Calculated properties

crystal, case, theory, remark, result
polar orthorhombic Hf0.5Zr0.5O2 doped with 3.12% Mg (cation-site basis) with both compensating (1.56%) and uncompensated (3.12%) vacancies on the O sites, "zero stress, one Zr16Hf15MgO61 special quasirandom structure (SQS)", r²SCAN+rVV10, -, density (ρ) 8.008 g/cc; effective frequency of the polar phonons 301 cm^-1
a-In-Zn-O (cation ratio In:Zn = 1:5), "In atom (with a share of the trapped electrons; neighbours O at 2.19, 2.20, 2.23 and 2.28 Å; nearest metal Zn at 2.91 Å; 1.93 Å from the defect) at an O vacancy (charge 0; the missing O was bonded to 3 In; nearest metals In at 1.8 Å, In at 1.9 Å, In at 2.3 Å, Zn at 3.1 Å and Zn at 3.2 Å)", LAK on r²SCAN geometries, "such values missed their lab check, which had only other elements; a learned potential made the glass", ¹¹⁵In C_Q 290 MHz; quadrupolar asymmetry 0.21